Calculated properties

RPBE on rescaled r2SCAN geometries gives a free-standing 0.97 nm diameter [110] nanowire of Al3Hf (I4/mmm, tetragonal) (Al3Ti-type (D022), 24 atoms per axial period, composition Al18Hf6) (remark: not checked against measurements) an energy per atom relative to the bulk crystal at 0 K of 0.702 eV/atom and an excess energy per unit nominal surface area at 0 K of 1.56 J m-2. GGA-PBEsol predicts that the band of the antisymmetric N-H stretch of NH2 bonded to Si (one mode per cell) at the reacting site after the step N-H* + Hf(NEtMe)4 → N-Hf(NEtMe)3* + HNEtMe on β-Si3N4(0001) with NH2 and NH coverages of 6.0 and 6.0 nm⁻² (simulation cell of 1.5 nm²) (remark: not checked against measurements; the product may have lower forms; rough, from few k-points) has an absolute IR intensity A per cell (E ∥ surface, both directions summed) of 17 km/mol.